When an O atom (bonded to H and C, and to Ti of the surface) of intact adsorbed acetylacetone (enol) on TiSi2(001) (Strukturbericht C54, clean surface) (areal coverage of 0.64 per square nanometer) is calculated with RPBE ΔSCF on r2SCAN+rVV10 geometries (remark: not checked against measurements; the thin slab distorts; the surface is metastable, as it has a lower form), the core-level O 1s binding-energy shift (relative to O bonded to H and C in gaseous Hacac, after adding the adsorbate-free surface's work function) is -1.72 eV. We ran CCSD(T)//PBE0-D3(BJ) on the gas-phase reaction Al(C2H5)2(acac) → AlH(C2H5)(acac) + C2H4 (acac: acetylacetonate) (remark: the same calculation in ωB97M-V missed its lab check on main-group barriers) and found that its activation enthalpy at 298 K (one step) is 227.8 kJ/mol.